DFT results

[SevenNet-l3i5 (machine-learned potential)] CdAs2PbO6 (space group R3): incompressibility = 25 GPa
[LDA] CaSrMgMoO6 (space group F-43m): calculated smallest direct gap = 2.066 eV
[PBEsol] InGa2PAs2 (space group Cm): calculated smallest direct gap = 0.334 eV
[HSE06] Ga2AlInN2As2 (space group Pm): volume per atom = 17.1 Å³/atom